Simulation summary

compound  symmetry  system  theory  remark  result  measured
CsAgRuBr3Cl3  P1  -  HSE06  doubtful: the cells may be in different spin or electronic states, so their differences needn't come from the stated change  largest spin moment on one atom 1.576 μB  -
AlGa2InP2Sb2  P1  -  MS2  doubtful  electron effective mass 0.18 m_e  -
delta-tungsten mononitride  P-6m2  La(W) defect, 25% La doping  optPBE-vdW  -  density of states within about 0.4 eV of the Fermi level 0.354 states/eV per atom  -
Al7AuSr2  P4mm  Ga(Al) defect (site 1 of 5), 1 of 28 replaced  SCAN+rVV10  doubtful: it includes the strain energy of another functional's geometry  substitution energy -0.33 eV  -
La2P3Rh4Sc  P-4m2  As(P) defect (8-fold site), 1 of 12 replaced  SevenNet-0 (machine-learned potential)  -  substitution energy 0.01 eV  -
Cu2GdSi2(100)  I4/mmm  film 4.0 angstroms in thickness  r2SCAN  doubtful: it includes the strain energy of another functional's geometry  surface energy 1.67 J/m2  -
Cu3Au-type CrPt3  -  -  MVS  -  magnetic moment 0.79 μB/atom  saturation moment per atom 0.545 μB (Cu3Au type, 0 K, ordered state)
CuAlGe  F-43m  (110) surface, 4.1 Å film  r2SCAN  -  density of states within about 0.2 eV of the Fermi level 0.251 states/eV per atom  -
In3RuY  Pm-3m  V(Y)^0 defect, vs. pure elements, 30 atoms/cell  PET-OMat-S (machine-learned potential)  -  formation energy 1.57 eV  -
CTGS (Ca3Ga3O14Si2Ta)  -  Cl(O) defect (next to 1 Ga and 1 Si), 1 of 28 replaced  SevenNet-0+D3(BJ) (machine-learned potential)  -  substitution energy 3.13 eV  -
Cl2Se2Zr  -  F(Cl) defect in a sheet, 25% F doping  PBEsol  -  ionization potential 5.81 eV  -
Ag2Au5Zn5  C2/m  Cd(Au) defect (next to 4 Ag, 2 Au and 6 Zn), 1 of 15 replaced  r2SCAN  -  substitution energy 0.45 eV  -